Simulation summary

DFT (PBEsol) run on MgPb₄Se₄S (Immm, no. 71) (remark: doubtful: the cell and its end members may not have kept one structure) finished: mixing enthalpy with respect to Immm MgPb₄S₅ and Immm MgPb₄Se₅ = 2.203 meV atom⁻¹
DFT (PBEsol) run on MgPb4Se2S3 (Imm2) (remark: doubtful: the cell and its end members may not have kept one structure) finished: mixing enthalpy with respect to Immm MgPb₄S₅ and Immm MgPb₄Se₅ = 6.715 meV atom⁻¹